Computed values

1. HfOsP [#189], r2SCAN structure: GGA-PBEsol product of bulk resistivity and electron mean free path for current along a, with constant mean free path 31.6 ×10⁻¹⁶ Ω m², c-axis ρ₀λ figure of merit in the constant-mean-free-path approximation 7.80 ×10⁻¹⁶ Ω m², ρλ product (constant mean free path, from the direction-averaged conductivity) 15.7 ×10⁻¹⁶ Ω m²
2. δ-H$_2$Y [#225], r2SCAN structure: GGA-PBEsol ρλ at constant λ 15.1 ×10⁻¹⁶ Ω m²
3. Ni2SnP [Pnma], r2SCAN structure, axes b < c < a: GGA-PBEsol product of bulk resistivity and electron mean free path for current along a, with constant mean free path 19.2 ×10⁻¹⁶ Ω m², product of bulk resistivity and electron mean free path for current along b, with constant mean free path 9.46 ×10⁻¹⁶ Ω m², c-axis ρ₀λ figure of merit in the constant-mean-free-path approximation 25.0 ×10⁻¹⁶ Ω m², ρλ product (constant mean free path, from the direction-averaged conductivity) 15.2 ×10⁻¹⁶ Ω m²
4. BeTa$_2$ [#140], r2SCAN structure: r²SCAN product of bulk resistivity and electron mean free path for current along a, with constant mean free path 13.9 ×10⁻¹⁶ Ω m², c-axis ρ₀λ figure of merit in the constant-mean-free-path approximation 9.16 ×10⁻¹⁶ Ω m², ρλ product (constant mean free path, from the direction-averaged conductivity) 11.8 ×10⁻¹⁶ Ω m²
5. C14 Ru$_2$Sc: TASK (remark: not checked against measurements) product of bulk resistivity and electron mean free path for current along a, with constant mean free path 14.0 ×10⁻¹⁶ Ω m², c-axis ρ₀λ figure of merit in the constant-mean-free-path approximation 6.62 ×10⁻¹⁶ Ω m², product of bulk resistivity and electron mean free path, averaged over current directions, with constant mean free path 10.2 ×10⁻¹⁶ Ω m²
6. Al$_5$Ge$_5$V$_2$ [#63], r2SCAN structure, axes a < c < b: r²SCAN + SOC product of bulk resistivity and electron mean free path for current along a, with constant mean free path 41.2 ×10⁻¹⁶ Ω m², product of bulk resistivity and electron mean free path for current along b, with constant mean free path 28.5 ×10⁻¹⁶ Ω m², c-axis ρ₀λ figure of merit in the constant-mean-free-path approximation 24.1 ×10⁻¹⁶ Ω m², ρλ product (constant mean free path, from the direction-averaged conductivity) 29.7 ×10⁻¹⁶ Ω m²
7. Ti2SnC MAX phase [P63/mmc], r2SCAN structure: r²SCAN + SOC product of bulk resistivity and electron mean free path for current along a, with constant mean free path 10.4 ×10⁻¹⁶ Ω m², c-axis ρ₀λ figure of merit in the constant-mean-free-path approximation 28.3 ×10⁻¹⁶ Ω m², ρλ product (constant mean free path, from the direction-averaged conductivity) 13.2 ×10⁻¹⁶ Ω m²
8. Pt$_3$Sb$_2$ [#72], r2SCAN structure, axes c < a < b: r²SCAN + SOC product of bulk resistivity and electron mean free path for current along a, with constant mean free path 28.6 ×10⁻¹⁶ Ω m², product of bulk resistivity and electron mean free path for current along b, with constant mean free path 22.8 ×10⁻¹⁶ Ω m², c-axis ρ₀λ figure of merit in the constant-mean-free-path approximation 24.6 ×10⁻¹⁶ Ω m², ρλ product (constant mean free path, from the direction-averaged conductivity) 25.1 ×10⁻¹⁶ Ω m²
9. P$_2$Zr [#62], r2SCAN structure, axes b < a < c: GGA-PBEsol product of bulk resistivity and electron mean free path for current along a, with constant mean free path 38.5 ×10⁻¹⁶ Ω m², product of bulk resistivity and electron mean free path for current along b, with constant mean free path 55.1 ×10⁻¹⁶ Ω m², c-axis ρ₀λ figure of merit in the constant-mean-free-path approximation 96.1 ×10⁻¹⁶ Ω m², ρλ product (constant mean free path, from the direction-averaged conductivity) 55.0 ×10⁻¹⁶ Ω m²
10. Mg5Ga2 [Ibam], r2SCAN structure, axes c < a < b: GGA-PBEsol product of bulk resistivity and electron mean free path for current along a, with constant mean free path 14.9 ×10⁻¹⁶ Ω m², product of bulk resistivity and electron mean free path for current along b, with constant mean free path 13.6 ×10⁻¹⁶ Ω m², c-axis ρ₀λ figure of merit in the constant-mean-free-path approximation 15.1 ×10⁻¹⁶ Ω m², ρλ product (constant mean free path, from the direction-averaged conductivity) 14.5 ×10⁻¹⁶ Ω m²
11. L12 Cu$_3$Pd, r2SCAN structure: HSE ρλ at constant λ 8.76 ×10⁻¹⁶ Ω m²
12. CsCl-type AgSc, r2SCAN structure: LAK ρλ at constant λ 9.53 ×10⁻¹⁶ Ω m²
13. WNi4 [I4/m], r2SCAN structure: HSE product of bulk resistivity and electron mean free path for current along a, with constant mean free path 15.9 ×10⁻¹⁶ Ω m², c-axis ρ₀λ figure of merit in the constant-mean-free-path approximation 7.89 ×10⁻¹⁶ Ω m², ρλ product (constant mean free path, from the direction-averaged conductivity) 11.9 ×10⁻¹⁶ Ω m²
14. In$_3$Zr [#139], r2SCAN structure: r²SCAN + SOC product of bulk resistivity and electron mean free path for current along a, with constant mean free path 18.7 ×10⁻¹⁶ Ω m², c-axis ρ₀λ figure of merit in the constant-mean-free-path approximation 40.8 ×10⁻¹⁶ Ω m², ρλ product (constant mean free path, from the direction-averaged conductivity) 22.8 ×10⁻¹⁶ Ω m²
15. Be$_{17}$Nb$_2$ [#166], r2SCAN structure: LAK product of bulk resistivity and electron mean free path for current along a, with constant mean free path 15.8 ×10⁻¹⁶ Ω m², c-axis ρ₀λ figure of merit in the constant-mean-free-path approximation 14.1 ×10⁻¹⁶ Ω m², ρλ product (constant mean free path, from the direction-averaged conductivity) 15.2 ×10⁻¹⁶ Ω m²
16. Ca$_2$CdPd$_2$ [#71], r2SCAN structure, axes a < b < c: HSE product of bulk resistivity and electron mean free path for current along a, with constant mean free path 10.4 ×10⁻¹⁶ Ω m², product of bulk resistivity and electron mean free path for current along b, with constant mean free path 15.9 ×10⁻¹⁶ Ω m², c-axis ρ₀λ figure of merit in the constant-mean-free-path approximation 17.8 ×10⁻¹⁶ Ω m², ρλ product (constant mean free path, from the direction-averaged conductivity) 13.9 ×10⁻¹⁶ Ω m²
17. C15 LaPt2 [Fd-3m], r2SCAN structure: HSE ρλ at constant λ 27.3 ×10⁻¹⁶ Ω m²
18. Heusler Cu$_2$InLu, r2SCAN structure: r²SCAN + SOC ρλ at constant λ 13.8 ×10⁻¹⁶ Ω m²
19. beta-MgPd$_3$ [#221], r2SCAN structure: HSE ρλ at constant λ 9.26 ×10⁻¹⁶ Ω m²
20. CaPPt [#26], r2SCAN structure, axes a < c < b: r²SCAN (remark: its Fermi surface is small, so slight doping could change this greatly; it has a gap, or nearly one, in some functional, so may be no metal) product of bulk resistivity and electron mean free path for current along a, with constant mean free path 323 ×10⁻¹⁶ Ω m², product of bulk resistivity and electron mean free path for current along b, with constant mean free path 340 ×10⁻¹⁶ Ω m², c-axis ρ₀λ figure of merit in the constant-mean-free-path approximation 658 ×10⁻¹⁶ Ω m², ρλ product (constant mean free path, from the direction-averaged conductivity) 397 ×10⁻¹⁶ Ω m²
21. L12 NbRh$_3$: LAK (remark: not checked against measurements) ρλ at constant λ 9.54 ×10⁻¹⁶ Ω m²
22. Bi$_9$I$_2$ [#11], r2SCAN structure, axes b < a < c: GGA-PBEsol (remark: without dispersion, so weakly bound layers or chains may lie too far apart) ρλ product (constant mean free path, from the direction-averaged conductivity) 56.3 ×10⁻¹⁶ Ω m²
23. SrAs3 [C2/m], r2SCAN structure, axes c < b < a: HSE (remark: without dispersion, so weakly bound layers or chains may lie too far apart; its Fermi surface is small, so slight doping could change this greatly; this method found a gap on its coarse mesh, which may be false) ρλ product (constant mean free path, from the direction-averaged conductivity) 2160 ×10⁻¹⁶ Ω m²
24. Al$_2$Zr$_3$ [#136], r2SCAN structure: r²SCAN + SOC product of bulk resistivity and electron mean free path for current along a, with constant mean free path 24.1 ×10⁻¹⁶ Ω m², c-axis ρ₀λ figure of merit in the constant-mean-free-path approximation 10.7 ×10⁻¹⁶ Ω m², ρλ product (constant mean free path, from the direction-averaged conductivity) 17.0 ×10⁻¹⁶ Ω m²